wurtzite AlN alloyed with Mg and Zr at 16.7% and 16.7% of the cation sites, respectively, (0001) thin film, in-plane biaxial strain -3%, one Al32Mg8Zr8N48 quasirandom supercell, homogeneous ferroelectric switching along the path through the planar h-BN-like configuration | r2SCAN (remark: not checked against measurements) | switching barrier: 478.6 meV per formula unit | energy of the reversed state relative to the start, with the dopants left in place: -5.0 meV per formula unit | spontaneous polarization (half the charge switched along c): 132.5 μC/cm²
orthorhombic HfO2 [Pca21], (Si(Hf) + La(Hf)) complex, charge 0, spin 1/2, about C1 symmetry, nucleus: Hf with 7 O at 2.06 to 2.20 Å, 2.14 Å from the atom with the most spin | HSE06 (remark: a lower, rearranged state exists; the electron may be partly the host's own; the isotropic part lacks core polarization) | isotropic ¹⁷⁷Hf hyperfine coupling a: -14.0 MHz | axial ¹⁷⁷Hf hyperfine coupling b (A∥ = a + 2b): -0.55 MHz
a-LaAlO3, reaction Al-O + H2O → Al-OH + H-O of one molecule with one Al-O bond, at one 1.76 Å bond picked for a low transition state and for a low product, with the attacked Al bonded to 4 O, and the leaving O to 2 Al and 1 La at angles of 95° and 121° to the bond | r²SCAN+rVV10 (remark: a learned potential made the glass; other bonds change too; the attacked bond doesn't fully break; the energy may include a settling of the glass) | zero-point correction to the transition-state energy (relative to the free gas and the empty glass): 0.00 eV | zero-point correction to the reaction energy (from the free gas and the empty glass): 0.10 eV
*N2O → *NO + *N on Ir(111) predosed with chlorine to 7.8 atoms nm⁻², slab area 1.03 × 10⁻¹⁴ cm² per cell | r²SCAN+rVV10//rev-vdW-DF2 (remark: not checked against measurements; the layer rearranges into a higher form than its reference, and a lower one may exist; the search may have missed a lower arrangement of the layer) | reaction energy (each species adsorbed separately): -0.57 eV
bare diamond(100), with symmetric dimers (2×1), Cl atom (bonded to Hf; Cl-Hf 2.31 Å; one of 2 alike) of intact adsorbed HfCl4, surface concentration Γ = 0.99 nm⁻² | r²SCAN ΔSCF on r²SCAN+rVV10 geometries (remark: its lab check passed, but had no case like this; a lower magnetic state wasn't used) | core-level Cl 2p3/2 binding energy (from the vacuum level of the adsorbate-free surface, calibrated to one measured line): 204.69 eV
bilayer MoSSe with the Se–Se interface (S–Mo–Se/Se–Mo–S) and AbA BcB stacking, compressive normal stress of 2 GPa across the layers, letters run bottom to top, capital letters denote anions | rev-vdW-DF2 with spin-orbit coupling (remark: not checked against measurements) | splitting of the top two valence bands at K: 77 meV | mean electrostatic potential at the upper layer's atoms minus the lower's: -57.4 mV
α-cristobalite SiO2(101) with 4.9 single silanols per nm², band of the antisymmetric C-H stretch of CH3 bonded to Si (4 modes per cell) at the reacting site after the step O-H* + SiMe3(NEt2) → O-SiMe2(NEt2)* + CH4, 1.6 nm² cell | r²SCAN+rVV10 (remark: such values missed their lab check in r2SCAN+rVV10; the product may have lower forms) | harmonic wavenumber of the band's lowest mode: 3094 cm-1 | harmonic wavenumber of the band's highest mode: 3108 cm-1
water-solvated [Te(H3SiO4)(OH)3(H2O)] complex, square pyramidal, singlet, ligand bound by 1 O, protonated at O ×3; ligand, in any protonation state: silicate | B3LYP-D4/C-PCM with 12 explicit outer waters | mean bond length from Te to the ligand's O: 2.095 Å | mean bond length from Te to hydroxide: 2.004 Å | mean bond length from Te to water: 2.789 Å | number of hydrogen bonds donated to the outer waters: 6 | number of hydrogen bonds accepted from the outer waters: 5
the aqueous cleavage of the Ga-O bond of Ga(OH)2(H2O)-OSn(OH)3 (a cluster model of an oxide of In, Ga, Zn or Sn, such as IGZO or ITO) by water, 3 further explicit waters, in pure water, hydrolysis | PBE0-D3(BJ)/SMD//B3LYP-D4 (remark: this method missed its lab check; includes the metal's uptake of water; the metal may hold too few waters; forms with a further bridge, which can be much lower, were left out) | Gibbs energy of the reactant complex relative to the separated reactants (25 °C): -58.9 kJ/mol | Gibbs energy of the transition state relative to the separated reactants (Ga-O breaks, 25 °C): -29.1 kJ/mol | Gibbs energy of the product complex relative to the separated reactants (25 °C): -50.3 kJ/mol
decomposition of MoF5* to MoF4* + F* over silicon-terminated Mo3Si(110) with preadsorbed chlorine (7.4 atoms/nm²), slab area 1.35 × 10⁻¹⁴ cm² per cell | harmonic transition-state theory on optB88-vdW//rev-vdW-DF2 (remark: the same calculation in rev-vdW-DF2 missed its lab check on clean surfaces' barriers; the layer rearranges into a higher form than its reference, and a lower one may exist; it may split as it lands; the saddle has no imaginary mode on a rigid slab; may be too fast, as any rise to the separated fragments isn't counted) | log10 of the forward rate constant in s⁻¹ (200 °C): 7.4 | log10 of the forward rate constant in s⁻¹ (300 °C): 8.4 | log10 of the forward rate constant in s⁻¹ (400 °C): 9.2
monoclinic ZrO2, (Y(Zr) + Nb(Zr)) complex, charge -1, spin 1/2, about C1 symmetry, nucleus: Y with 7 O at 2.18 to 2.37 Å, part of the defect, 3.33 Å from the atom with the most spin | PBEsol on HSE06 geometries (remark: hardly checked against measurements for such a metal; the isotropic part lacks core polarization) | isotropic ⁸⁹Y hyperfine coupling a: -1.11 MHz | axial ⁸⁹Y hyperfine coupling b (A∥ = a + 2b): -0.18 MHz
wurtzite GaN [P63mc], Mn on Ga's site next to Zn on Ga's site, in its lowest form at each charge | HSE06 (remark: not checked against measurements) | lowest principal value of the elastic dipole (positive if it expands the crystal) (charge 0): -1.3 eV | middle principal value of the elastic dipole (positive if it expands the crystal) (charge 0): -0.1 eV | highest principal value of the elastic dipole (positive if it expands the crystal) (charge 0): 5.5 eV
Zr [P63/mmc], in tension along [2-1-10], other stresses relaxed | r2SCAN | distance between the Zr-Zr neighbours that the load stretches most (at 5.3% tensile strain): 3.419 Å | distance between the Zr-Zr neighbours that the load stretches most (at 6.2% tensile strain): 3.449 Å | distance between the Zr-Zr neighbours that the load stretches most (at 7.5% tensile strain): 3.490 Å
the reaction AlCl3* → AlCl2* + Cl* on Al/Ni-terminated NiAl(110) precovered with 3.0 Me-amd per nm², 1.64 nm² cell, Me-amd: N,N'-dimethylacetamidinate | harmonic transition-state theory on rev-vdW-DF2 (remark: this method missed its lab check on clean surfaces' barriers; may be too fast, as any rise to the separated fragments isn't counted) | log10 of the forward rate constant in s⁻¹ (200 °C): 11.0 | log10 of the forward rate constant in s⁻¹ (300 °C): 11.3 | log10 of the forward rate constant in s⁻¹ (400 °C): 11.5
the aqueous cleavage of the Si-O bond of SiF3-OAl(OH)3⁻ (a cluster model of a silicate of Al) by OH⁻, 3 further explicit waters, etchant at 1 mol/L, associative path | LC-ωPBE-D3(BJ)/SMD//B3LYP-D4 (remark: this method missed its lab check; continuum solvation is poor at so high a charge; includes the metal's uptake of water; the metal may hold too few waters; forms with a further bridge, which can be much lower, were left out) | Gibbs energy of the fourth intermediate relative to the separated reactants (adduct, 25 °C): 13.9 kJ/mol | Gibbs energy of the fifth intermediate relative to the separated reactants (adduct, 25 °C): -8.6 kJ/mol | Gibbs energy of the sixth transition state relative to the separated reactants (Si-O breaks, 25 °C): 10.1 kJ/mol | Gibbs energy of the product complex relative to the separated reactants (25 °C): -22.9 kJ/mol
AlSb (F-43m) at a substitutional Ge doping level of 5.4×10²⁰ cm⁻³ (Al-site dopant fraction x = 3.12%), periodic doping, neutral charge state, lattice vectors held at pristine r2SCAN+rVV10 values, SOC off | HSE06 on r²SCAN geometries (remark: not checked against measurements) | share of the conduction band edge on Ge: 3.4 % | spin splitting of the conduction band edge (minority minus majority): 0.033 eV
gas-phase ligand exchange Ir(Me-amd)(CO)2 + Al(CH3)3 → Ir(CH3)(CO)2 + Al(Me-amd)(CH3)2, Me-amd: N,N'-dimethylacetamidinate | PBE0-D3(BJ)//ωB97X-D3(BJ) (remark: not checked against measurements; one step's saddle wasn't found in DFT) | transition-state enthalpy at 298 K (relative to the separated reactants, singlet path, step 1 of 2): -32.4 kJ/mol
polar Pca2₁ phase of Hf0.75Zr0.25O2 with 6.25 cat.% Si, stress-free, one Hf23Zr7Si2O64 SQS, most favourable unconstrained ferroelectric reversal path identified in a cell of 32 f.u. | HSE06 on r²SCAN+rVV10 geometries (remark: not checked against measurements; the path passes a structure below both polar states) | switching barrier: 2.9 meV per formula unit
ZnO (P63mc) with As on 6.25% of the Zn sites (2.6×10²¹ cm⁻³), periodic array of neutral dopants, at the undoped r2SCAN lattice, site symmetry m, no spin-orbit coupling | TASK on r²SCAN geometries (remark: the same calculation in HSE06 missed its lab check; the mass is rough, as the band is strongly mixed) | optical effective mass of the electrons: 0.697 m_e | unscreened plasma energy: 2.29 eV
CCHCHCHCC* → CCHCHCHC* + C* on Rh(100) | harmonic transition-state theory on RPBE//rev-vdW-DF2 | log10 of the forward rate constant in s⁻¹ (200 °C): 2.3 | log10 of the forward rate constant in s⁻¹ (300 °C): 4.2 | log10 of the forward rate constant in s⁻¹ (400 °C): 5.5 | log10 of the backward rate constant in s⁻¹ (300 °C, per site at unit coverages): 0.8
a free-standing (11-20) film of 10 cation layers cut from wurtzite (P63mc) ZnO, with 1 × (O replaced by 2 Cl) on each face per 29 Å² cell | r²SCAN on r²SCAN+rVV10 geometries (remark: not checked against measurements) | surface energy (mean of both faces, relative to the crystal and free HCl and H2O at 0 K): 0.1 J/m2 | energy relative to the bulk wurtzite (P63mc) phase and free HCl and H2O at 0 K: 26.5 meV per cation | energy change from the bare film (per O replaced by 2 Cl, taking up HCl and giving off H2O, negative if favorable): -1.852 eV | magnitude of the difference between its faces' vacuum levels: 0.01 eV
MgF2(110) facet, ligand transfer F* + HBr → Br* + HF, which hands Br to a top Mg atom (originally bonded to 5 F), periodic surface cell, 1.58 nm² in area | RPBE//r²SCAN+rVV10 (remark: r2SCAN+rVV10 missed its lab check on barriers; no saddle was found; the ligand ends on another atom) | activation barrier (from the adsorbed state): 0.86 eV
sapphire (Al2O3), (Si(Al) + Cl(O)) complex, charge -1, spin 1/2, about C1 symmetry, nucleus: Al with 6 O at 1.87 to 2.21 Å, 2.48 Å from the atom with the most spin | DD-PBE0 on HSE06 geometries | quadrupole coupling eQVzz/h of ²⁷Al: 0.83 MHz | net spin on the atom (in its Voronoi cell): 0.048 electrons
gas-phase ligand exchange Rh(acac)(cod) + AlI3 → Rh(cod)I + Al(acac)I2, acac: acetylacetonate, cod: 1,5-cyclooctadiene | transition-state theory with Eckart tunneling on PBE0-D3(BJ)//ωB97X-D3(BJ) (remark: not checked against measurements; a far lower saddle may exist; overstated, as the saddle lies below the reactants; another path may be far faster) | log10 of the rate constant in cm³ molecule⁻¹ s⁻¹ (100 °C, high-pressure limit): -10.9 | log10 of the rate constant in cm³ molecule⁻¹ s⁻¹ (200 °C, high-pressure limit): -12.0 | log10 of the rate constant in cm³ molecule⁻¹ s⁻¹ (300 °C, high-pressure limit): -12.8 | log10 of the rate constant in cm³ molecule⁻¹ s⁻¹ (400 °C, high-pressure limit): -13.3
Mg-substituted Pbca HfO2 (antipolar orthorhombic), Mg/(all cations) = 6.25%, compensating O vacancy site fraction = 3.12%, lattice-matched to the polar phase's (111) plane under 0% biaxial strain, own minimum-energy orientation, cation disorder from a single Hf30Mg2O62 SQS | HSE06 on r²SCAN+rVV10 geometries (remark: not checked against measurements) | energy relative to the polar Pca21 film: -6.0 meV per formula unit
amorphous ternary oxide containing indium and zinc in a mole ratio of 1 to 1, Zn atom (bonded to 4 O; 3.99 Å from the defect) at an O vacancy (charge +2; the missing O was bonded to 2 In and 2 Zn; nearest metals In at 2.2 Å, Zn at 2.3 Å, Zn at 2.5 Å, In at 2.7 Å and Zn at 2.9 Å) | r2SCAN (remark: not checked against measurements; a learned potential made the glass; includes a lasting rearrangement of the glass; without the cell's charged background, about 0.2 eV higher per unit of positive charge; with the core hole its sign may differ) | initial-state Zn 1s binding-energy shift (relative to its element's mean in the defect-free film): 0.17 eV | initial-state Zn 1s binding-energy shift (relative to the same atom without the defect): 0.08 eV
amorphous ternary oxide containing gallium and zinc in a mole ratio of 1 to 1, Ga atom (bonded to 4 O at 1.82 to 1.86 Å), quenched sample no. 7, free of defects | r2SCAN (remark: such values missed their lab check; a learned potential made the glass) | quadrupole coupling C_Q of ⁷¹Ga: 7.5 MHz | field-gradient asymmetry η: 0.86
cubic ordered AlSb0.75As0.25 [P-43m], point defect Co(Al), chemically ordered alloy, elemental reservoirs (Δμi = 0 for all species) | rev-vdW-DF2 with HSE06 band edges (remark: not checked against measurements) | formation energy with Fermi level in mid gap: 2.06 eV | most stable charge with Fermi level in mid gap: -1 e
amorphous ternary oxide containing indium and zinc in a mole ratio of 2 to 1, In atom (bonded to 6 O; to 5 O without the defect; 3.46 Å from the defect) at an O vacancy (charge 0; the missing O was bonded to 1 In and 2 Zn; nearest metals Zn at 1.7 Å, In at 1.8 Å, Zn at 2.4 Å, In at 3.5 Å and In at 3.5 Å) | LAK on r²SCAN geometries (remark: such values missed their lab check, which had only other elements; a learned potential made the glass; includes a lasting rearrangement of the glass) | quadrupole coupling C_Q of ¹¹⁵In: -266 MHz
clean (110) surface of RuO2, etch step CH3F(g) → CH3 (on 1 Ru) + F (on 1 Ru) (CH3F breaking its C-F bond), periodic surface cell, 1.18 nm² in area | r²SCAN+rVV10 (remark: r2SCAN+rVV10's magnetism here may be an artefact) | zero-point correction to the activation barrier (from the adsorbed state): -0.16 eV | zero-point correction to the transition-state energy (relative to the separated reactants): -0.09 eV | zero-point correction to the adsorption energy before reaction: 0.07 eV | zero-point correction to the reaction energy (from the separated reactants to the product): -0.03 eV
cubic AuAl2 [Fm-3m], freestanding 1.06-nm-thick (110)-oriented thin film, number of atomic layers: 5, T: 300 K, transport axis: [001] | PBEsol + non-self-consistent spin-orbit coupling on rescaled r²SCAN geometries (remark: not checked against measurements) | ballistic conductance per width (Fermi level shifted by -0.2 eV): 8.07 G₀/nm | ballistic conductance per width (Fermi level shifted by -0.1 eV): 7.92 G₀/nm | ballistic conductance per width (Fermi level shifted by +0.1 eV): 6.07 G₀/nm | ballistic conductance per width (Fermi level shifted by +0.2 eV): 5.31 G₀/nm
aqueous oxidation of the Si-Si bond of Si(OH)3-SiH2BH3⁻ (a cluster model of boron-doped silicon) by peracetic acid, alternative to the lowest reaction path found, via single-step oxidation, 3 extra explicit waters, c(etchant) = 1 mol/L | PBE0-D3(BJ)/SMD//B3LYP-D4 (remark: this method missed its lab check) | Gibbs energy barrier at 25 °C (largest rise from the reactants or any minimum reached first): 86.5 kJ/mol